Calculated properties

1. SnSi₂Ge₃ (Imm2): LDA (remark: doubtful: the gap is so narrow that the bands may be inverted) electron band mass 0.26 m_e
2. YGaSi₂O₇ (C2): r²SCAN electron band mass 0.47 m_e
3. Mg2Al2S3Te2 (P-3m1): LDA electron band mass 0.34 m_e
4. FrKCl₂ (R-3m): vdW-DF2 electron band mass 0.39 m_e
5. HfSiGe₂O₈ (Pmmm): r²SCAN electron band mass 0.39 m_e
6. InGaTe₂S (Cm): PBEsol+D3(BJ) (remark: doubtful: the gap is so narrow that the bands may be inverted) electron band mass 0.11 m_e
7. B₆Sb₅P (P31m): PBEsol electron band mass 0.30 m_e
8. ordered AlP₀.₂Sb₀.₈ (R3m): LAK electron band mass 0.19 m_e
9. Ag2CdGeS2Se2 (Fmm2): HSE06 electron band mass 0.14 m_e
10. Cu8SF6 (R-3): r²SCAN (remark: doubtful: the gap is so narrow that the bands may be inverted) electron band mass 0.69 m_e
11. LiPbBr₃ (P2₁/m): optB88-vdW (remark: doubtful) electron band mass 0.68 m_e
12. ordered Ga₀.₂Al₀.₈Sb (I-4m2): r²SCAN electron band mass 0.17 m_e